Crystal & Symmetry & System & Theory & Remark & Initial-state Al 2p core-level binding-energy shift relative to the perfect crystal, averaged over 2 atoms 3.2 Å from the defect center [eV] & Initial-state Al 2p core-level binding-energy shift relative to the perfect crystal, averaged over 3 atoms 3.8 Å from the defect center [eV] \\
\hline
α-Al$_2$O$_3$ & R$\bar{3}$c, #167 & zirconium–carbon complex (Zr$_\text{Al}$–C$_\text{Al}$), q = +2 & r2SCAN & such values missed their lab check, which had only other elements & 0.38 & 0.98 \\